DFT results

HSE06 on r2SCAN geometries gives an H atom (of a hydroxyl; nearest O at 0.999 and 1.60 Å; its O has Zn at 1.93 Å (which has 4 O), Zn at 2.04 Å (4 O), In at 2.23 Å (6 O)) at interstitial H (charge -1; as a hydroxyl; nearest metals Ga at 2.3 Å, Zn at 2.5 Å, Zn at 2.6 Å, In at 3.0 Å and Zn at 3.1 Å) in a-InGaZnO4 obtained at a quenching rate of 3 K ps⁻¹ (remark: such values missed their lab check, which had only other elements; a learned potential made the glass; it may ionize in a larger cell; metals trap two of the electrons, and in HSE06 such forms are almost never as stable as charge +1) a ²H quadrupolar coupling constant (C_Q) of 0.189 MHz and a quadrupolar asymmetry parameter ηQ of 0.08. DFT (r2SCAN) predicts that t-ZrO2 (P42/nmc) (film constrained in plane to the (111) net of the polar phase, biaxially strained by +2%, in its own energetically favored orientation) (remark: the same calculation in r2SCAN+rVV10 missed its lab check) has a total energy relative to the ferroelectric orthorhombic (Pca2_1) film of 21.9 meV per formula unit. transition-state theory on ωB97M-V//r2SCAN+rVV10 gives the reaction O-H* + Hf(MeCp)2Me(OMe) → O-Hf(MeCp)2Me* + MeOH (Hf(MeCp)2Me(OMe) = methoxo(methyl)bis(methylcyclopentadienyl)hafnium) at a full inhibitor layer of butylphosphonic acid (bound by BuPO3H2 + OH* → PC4H10O3* + H2O; 3.4 per nm²), less one molecule per cell, on amorphous SiO2 with 4.1 OH per nm² (1.45 nm² cell, gas at 10 Pa) (remark: not checked against measurements; a spectator ligand has slipped on or left its metal; from a constrained structure, not a true saddle; one patch of a glass that a learned potential made; the slab has a lower form; with estimated vibrations) a lg(k/s⁻¹) for the reaction starting from the adsorbed state, 250 °C of -3.2. DFT-PBEsol gives Ni on Ru's site next to a vacancy of Ru in hcp Ru (P63/mmc) (in the lowest form on its migration path) (remark: a rival form or path lies close; this method missed its lab check) a minimum principal component of the elastic dipole tensor (positive = expansive) of -15.1 eV, an intermediate eigenvalue of the elastic dipole tensor (positive for lattice expansion) of -14.6 eV and a largest principal value of the elastic dipole tensor (positive for lattice expansion) of -11.2 eV.